Crystal  Space group  System  Theory  Result
orthorhombic CuSi₂P₃ (100) surface  No. 44  terminated by CuSi₂P₃ over CuSi₂P₃  r2SCAN meta-GGA  shift of the outer Cu atoms toward the vacuum, relative to the slab midplane -0.45 Å; shift of the outer Si atoms toward the vacuum, relative to the slab midplane -0.56 Å
CuInS2  Pna21  (110) surface, ending in CuS over S  r2SCAN meta-GGA  shift of the outer Cu atoms toward the vacuum, relative to the slab midplane -0.66 Å; shift of the outer S atoms toward the vacuum, relative to the slab midplane 0.33 Å
tetragonal Sr₂ScO₃F (100) surface  No. 129  terminated by Sr₂ScO₃F over Sr₂ScO₃F  r2SCAN meta-GGA  shift of the outer Sc atoms toward the vacuum, relative to the slab midplane -0.05 Å; shift of the outer F atoms toward the vacuum, relative to the slab midplane -0.47 Å
CdGaSbSe  R3m  (11-20) surface, ending in CdGaSbSe over CdGaSbSe  r2SCAN+rVV10  shift of the outer Sb atoms toward the vacuum, relative to the slab midplane 0.33 Å; shift of the outer Cd atoms toward the vacuum, relative to the slab midplane -0.52 Å; shift of the outer Ga atoms toward the vacuum, relative to the slab midplane -0.51 Å; shift of the outer Se atoms toward the vacuum, relative to the slab midplane 0.12 Å